First-principles data

amorphous InGaZnO₄ with a low mass density of 4.75 g cm⁻³, O atom (bonded to 1 In and 2 Ga at 1.84 to 2.08 Å), undefected host, quenched structure no. 6; r2SCAN with semicore states (remark: such values missed their lab check; a learned potential made the glass); ¹⁷O quadrupolar coupling constant C_Q: 5.72 MHz